Computed values

When Rh migration by the vacancy mechanism in IrAl (Pm-3m) (on Al's site, paired with a vacancy of Al) is calculated with RPBE on r2SCAN geometries (remark: not checked against measurements; may not be converged with the cell's size), the solute-vacancy binding energy (positive if they attract) is -0.19 eV.